Calculated properties

formula; space group; case; method; mean Fermi velocity [10⁵ m/s]; energy relative to the unstrained cell [meV/atom]; mean in-plane stress, positive in tension [GPa]
TiMoRu2; P4/mmm; -1.6% biaxial strain in the (100) plane; DFT-r2SCAN; 4.411; 11.58; -7.676